Simulation summary

crystal & space group & system & functional & remark & hole eff. mass (directional harmonic avg.) [mₑ] \\
\hline
C9H5N & P-1 & +1.5% biaxial strain in the (001) plane, other dimensions held & HLE16 & doubtful & 4.973 \\